Computed values

| formula | space group | theory | result |
|---|---|---|---|
| Nb3I6F | Cmce | r2SCAN+rVV10 | bulk modulus 15 GPa |
| CsYCu2OI4 | Pmma | DFT-PBEsol | formation energy -1.3 eV per atom |